Computed values

* Zn6Te5O (I222): r2SCAN meta-GGA (remark: doubtful: the gap is so narrow that the bands may be crossed or inverted) computed band gap 0.0 eV
* MoWZr2S8 (P3m1): r2SCAN+D3(BJ) computed band gap 0.0 eV
* Ta3Zr2CN4 (P3m1): HSE06 hybrid DFT computed band gap 0.0 eV
* CaCo2Ga2 (I4/mmm): HISS+SOC (remark: doubtful: it relaxed to a cell whose proportions differ from the given one's by over 8%) computed band gap 0.0 eV